Formula, Space group, Theory, Result
Ag2PS3 (silver hexathiohypodiphosphate), "P212121, orthorhombic", HSE06, calculated band gap 2.55 eV
Ni3ZnB, "P63/mmc, hexagonal", r²SCAN, interband ε2 (3 eV) 9.3; interband ε2 (5 eV) 7.8
Ti2MoS4, "C2/m, monoclinic", r²SCAN, mean Bader basin volume (Ti) 9.5 Å³; mean Bader basin volume (Mo) 13.8 Å³; mean Bader basin volume (S) 21.8 Å³
Ba2AuI, "R3m, rhombohedral", r2SCAN+rVV10, calculated band gap with spin-orbit coupling 0.00 eV